Calculated properties

* α-cristobalite SiO2(101) with 4.9 Cl per nm², (dimethylamino)trimethylsilane adsorbed, 1.63 nm² cell: transition-state theory on ωB97M-V//r²SCAN+rVV10 (remark: not checked against measurements) log10 of the rate constant of molecular desorption in s⁻¹ (150 °C) 12.3
* Si(100)-(2×1), with one H on each dimer atom, Si3H8 adsorbed, 1.18 nm² cell: transition-state theory on HSE06-D3(BJ)//r²SCAN+rVV10 (remark: not checked against measurements) log10 of the rate constant of molecular desorption in s⁻¹ (150 °C) 10.2, log10 of the rate constant of molecular desorption in s⁻¹ (250 °C) 11.5, log10 of the rate constant of molecular desorption in s⁻¹ (350 °C) 12.4, log10 of the rate constant of molecular desorption in s⁻¹ (450 °C) 13.0
* a-Si2N2O surface with 1.7 NH2 nm⁻², 3.4 OH nm⁻² and 3.4 NH nm⁻², MoCl5 adsorbed on a full inhibitor layer of (dimethylamino)trimethylsilane (bound by SiMe3(NMe2) + H* → SiC3H9* + C2H7N; 2.5 per nm²), simulation cell cross-section 1.18 nm²: transition-state theory on optB88-vdW//r²SCAN+rVV10 (remark: not checked against measurements; one patch of a glass that a learned potential made; the slab has a lower form; with estimated vibrations) log10 of the rate constant of molecular desorption in s⁻¹ (250 °C) 10.7, log10 of the rate constant of molecular desorption in s⁻¹ (400 °C) 12.0, log10 of the rate constant of molecular desorption in s⁻¹ (550 °C) 12.8
* model native oxide of Cu: Cu2O(100), bridging OH coverage 5.6 per nm², tricarbonyl(trimethylenemethane)ruthenium adsorbed on a full inhibitor layer of butanethiol (bound by BuSH + OH* → C4H9S* + H2O; 5.6 per nm²), less one molecule per cell,, simulation cell cross-section 1.43 nm²: transition-state theory on r²SCAN+rVV10 (remark: not checked against measurements; with estimated vibrations) log10 of the rate constant of molecular desorption in s⁻¹ (150 °C) 12.4
* hydroxylated m-ZrO2(-111), bridging OH coverage 4.5 nm⁻², tetrakis(dimethylamido)hafnium adsorbed on a full inhibitor layer of ethanol (bound by EtOH + OH* → C2H5O* + H2O; 4.5 per nm²), simulation cell cross-section 1.33 nm²: transition-state theory on HSE06-D3(BJ)//r²SCAN+rVV10 (remark: not checked against measurements; with estimated vibrations) log10 of the rate constant of molecular desorption in s⁻¹ (150 °C) 11.8
* clean (110) facet of W, bis(tert-butylimido)bis(dimethylamido)molybdenum adsorbed on a full inhibitor layer of butanal (bound by butanal → C4H7O* + ½ H2; 4.0 per nm²), simulation cell cross-section 1.48 nm²: transition-state theory on r²SCAN+rVV10 (remark: not checked against measurements; with estimated vibrations) log10 of the rate constant of molecular desorption in s⁻¹ (150 °C) 12.3
* NH2/NH3-terminated AlN(0001), with NH2 on 3/4 and NH3 on 1/4 of the topmost Al atoms, tetrakis(dimethylamido)hafnium adsorbed, simulation cell cross-section 1.00 nm²: transition-state theory on r²SCAN+rVV10 (remark: not checked against measurements; the polar slab has an unscreened field) log10 of the rate constant of molecular desorption in s⁻¹ (150 °C) 11.8
* clean (111) facet of Cu, H2 adsorbed on a full inhibitor layer of butylphosphonic acid (bound by BuPO3H2 → PC4H10O3* + ½ H2; 5.4 per nm²), simulation cell cross-section 1.48 nm²: transition-state theory on rev-vdW-DF2//r²SCAN+rVV10 (remark: r2SCAN+rVV10 missed its lab check on layers' densities and losses; includes a rearrangement of the surface) log10 of the rate constant of molecular desorption in s⁻¹ (150 °C) 11.9, log10 of the rate constant of molecular desorption in s⁻¹ (250 °C) 11.8, log10 of the rate constant of molecular desorption in s⁻¹ (350 °C) 11.7, log10 of the rate constant of molecular desorption in s⁻¹ (450 °C) 11.6